First-principles data

MgHfO₃ (magnesium hafnate) [P4mm, tetragonal]; MACE-MPA-0 (machine-learned potential) (remark: doubtful: it relaxed to a cell whose proportions differ from the given one's by over 8%); E_f -3.04 eV atom⁻¹
CoPt4Ni3Si4 [Pm]; BEEF-vdW (remark: doubtful: it includes the strain energy of another functional's geometry); E_f -0.54 eV atom⁻¹
PdNbTa [P4/nmm, tetragonal]; LDA (remark: doubtful: it includes the strain energy of another functional's geometry); E_f -0.25 eV atom⁻¹
ReMoNb₂S₈ [P3m1, trigonal]; HSE06 (remark: doubtful: it includes the strain energy of another functional's geometry); E_f -0.90 eV atom⁻¹
NiCoGeSi₃ [R3m, rhombohedral]; MACE-MPA-0 (machine-learned potential); E_f -0.36 eV atom⁻¹
MnFe5Ga4 [P4/mmm]; PBEsol; E_f -0.11 eV atom⁻¹
Cr₂VTi₃N₂ [P-3m1, trigonal]; N12 (remark: doubtful: it includes the strain energy of another functional's geometry); E_f -0.56 eV atom⁻¹
TaTiVC₃ [Imm2, orthorhombic]; PBEsol; E_f -0.71 eV atom⁻¹
Zn₂Hg₃Te₅ [R3m, rhombohedral]; PBEsol; E_f -0.22 eV atom⁻¹
ZnCuSrGe₂ [I-4m2, tetragonal]; BEEF-vdW; E_f -0.36 eV atom⁻¹
Zr3HfCN3 [P4/mmm]; PBEsol; E_f -1.72 eV atom⁻¹
Ru2CoNiAl4 [P4/mmm]; OFR2; E_f -0.64 eV atom⁻¹
MoNb [Cmmm, orthorhombic]; RPA@r2SCAN; E_f -0.08 eV atom⁻¹
Ni₂TaSi₂ [I4/mmm, tetragonal]; HSE06 (remark: doubtful: it includes the strain energy of another functional's geometry); E_f -0.57 eV atom⁻¹
InGaRu₄Sc₂ [P4/mmm, tetragonal]; r²SCAN; E_f -0.38 eV atom⁻¹
SnRhU [P-62m, hexagonal]; N12; E_f -0.62 eV atom⁻¹